Calculated properties

C54 TiSi2 with C substituted on Si sites at the (011) twin boundary, solute coverage of one atom per 1.13 nm², a < b < c setting / r²SCAN (remark: not checked against measurements) / segregation energy from its most stable form, off the lattice sites beside an empty Si site, in bulk TiSi2 (negative if bound) (most stable site) -0.54 eV